Computed values

According to PET-OMat-S (machine-learned potential), MoCu2 (space group I4/mmm) has a lowest zone-center optical phonon frequency (negative if imaginary) of 142.8 cm⁻¹.

At the r²SCAN+D3(BJ) level, ZnN$_6$ (space group No. 14) shows a lowest zone-center optical phonon frequency (negative if imaginary) of 33.02 cm⁻¹.

At the r²SCAN+D3(BJ) level, Al$_2$HfN$_2$ (space group No. 166) shows a lowest zone-center optical phonon frequency (negative if imaginary) of 187.2 cm⁻¹.

According to DFT (r2SCAN), Y$_2$AgAuTe (space group No. 187) (at 1.5 GPa) has a lowest zone-center optical phonon frequency (negative if imaginary) of 46.40 cm⁻¹.

According to DFT (LDA), cadmoselite (CdSe) (+1% biaxial strain in the (10-10) plane) has a lowest zone-center optical phonon frequency (negative if imaginary) of 33.78 cm⁻¹.

At the hybrid DFT (HSE06) level, Ag$_3$SeF$_2$ (space group No. 71) shows a lowest zone-center optical phonon frequency (negative if imaginary) of 14.44 cm⁻¹.

At the PET-OMAD-S (machine-learned potential) level, CdZn$_4$Te$_5$ (space group No. 160) shows a lowest zone-center optical phonon frequency (negative if imaginary) of 27.09 cm⁻¹, a lattice thermal conductivity (κ$_{xx}$ + κ$_{yy}$ + κ$_{zz}$)/3 at 300 K of 5.599 W/(m K), a κ$_{ph}$(300 K) perpendicular to the c axis of 6.261 W/(m K), a phonon thermal conductivity along the c-axis at 300 K of 4.275 W/(m K) and a mean phonon thermal conductivity κ$_{ph}$ at 300 K, excluding phonon-isotope scattering of 5.731 W/(m K).

At the DFT-PBEsol level, SrRhF6 (space group R-3) shows a lowest zone-center optical phonon frequency (negative if imaginary) of 78.12 cm⁻¹.

According to PET-OMat-S (machine-learned potential), DyRh2PtB (space group P4/mmm) has a lowest zone-center optical phonon frequency (negative if imaginary) of 81.66 cm⁻¹.

At the DFT-PBEsol level, TaWMo2P4 (space group Pmm2) shows a lowest zone-center optical phonon frequency (negative if imaginary) of 103.0 cm⁻¹, an electron-phonon coupling strength λ of 0.298 and an electron MFP at 300 K of 7.854 nm.

According to SevenNet-l3i5 (machine-learned potential), InGa$_2$SbN$_4$ (space group No. 160) has a lowest zone-center optical phonon frequency (negative if imaginary) of 30.59 cm⁻¹.

At the hybrid DFT (HSE06) level, TiNbMo$_4$ (space group No. 216) shows a lowest zone-center optical phonon frequency (negative if imaginary) of 168.9 cm⁻¹.

According to DFT (r2SCAN), BaSrZnAs$_2$ (space group No. 36) has a lowest zone-center optical phonon frequency (negative if imaginary) of 60.17 cm⁻¹, a lattice thermal conductivity (κ$_{xx}$ + κ$_{yy}$ + κ$_{zz}$)/3 at 300 K of 1.355 W/(m K) and a mean phonon thermal conductivity κ$_{ph}$ at 300 K, excluding phonon-isotope scattering of 1.358 W/(m K).

According to PET-MAD-S 1.6 (machine-learned potential), GaAl$_3$N$_3$P (space group No. 8) (+3% biaxial strain in the (010) plane, other dimensions held) has a lowest zone-center optical phonon frequency (negative if imaginary) of 148.7 cm⁻¹.

According to DFT-PBEsol, V$_3$Nb$_3$Pt$_2$ (space group No. 155) has a lowest zone-center optical phonon frequency (negative if imaginary) of 77.40 cm⁻¹.

According to PET-MAD-S 1.6 (machine-learned potential), ZrVPb (space group No. 139) (on the lattice of ZrVSb) has a lowest zone-center optical phonon frequency (negative if imaginary) of 65.02 cm⁻¹.